Calculated properties

When a neutral tungsten-on-sulfur antisite defect in tungstenite (WS2) [P63/mmc, No. 194] (24-site supercell) is calculated with rev-vdW-DF2, the average nearest-neighbor outward relaxation at the defect site is -0.074 Å and the displacement d_max of the most displaced host atom is 0.089 Å.
We ran PBE+D3(BJ) on a neutral sulfur-on-selenium antisite defect in ordered InTe0.5Se0.25S0.25 [P3m1, No. 156] (32-site supercell) and found that its average nearest-neighbor outward relaxation at the defect site is -0.044 Å and its displacement d_max of the most displaced host atom is 0.044 Å.
When a neutral mercury vacancy (site 1 of 2) in ordered Cd0.5Hg0.5Te [R3m, No. 160] (32-site supercell) is calculated with PBEsol, the average nearest-neighbor outward relaxation at the defect site is -0.282 Å and the displacement d_max of the most displaced host atom is 0.374 Å.
When a neutral antimony vacancy in CdSbS2Br [C2/m, No. 12] (30-site supercell) is calculated with PBEsol, the average nearest-neighbor outward relaxation at the defect site is 0.064 Å and the displacement d_max of the most displaced host atom is 0.761 Å.
When a neutral zirconium vacancy in ordered Hf0.25Zr0.25Ti0.5N [Pmm2, No. 25] (32-site supercell) is calculated with PBEsol, the average nearest-neighbor outward relaxation at the defect site is 0.058 Å and the displacement d_max of the most displaced host atom is 0.073 Å.
When a neutral Si-on-Ge antisite (site 3 of 5) in Ge5Si [Cm] (under +1.5% of biaxial strain in the (11-20) plane ({110} on the underlying cubic axes), 24-atom cell) is calculated with PBE, the average nearest-neighbor outward relaxation at the defect site is -0.038 Å and the displacement d_max of the most displaced host atom is 0.046 Å.
When a neutral Ge vacancy (site 4 of 6) in SnGe6Si3 [R3m] (30-atom cell) is calculated with r2SCAN, the average nearest-neighbor outward relaxation at the defect site is -0.266 Å and the displacement d_max of the most displaced host atom is 0.306 Å.
We ran PBEsol on a neutral Co vacancy in TiCoSi [P31m] (27-atom cell) and found that its average nearest-neighbor outward relaxation at the defect site is 0.001 Å and its displacement d_max of the most displaced host atom is 0.110 Å.